Calculated properties

Within r²SCAN on HSE06 geometries, a vanadium substitutional in c-silicon (charge -1, spin 1, about Td symmetry, nucleus: Si with 4 Si at 2.34 to 2.36 Å, 3.88 Å from the atom with the most spin, mean of 12 alike) is found to have a spin density integrated over the atom's Voronoi cell of 0.006 electrons.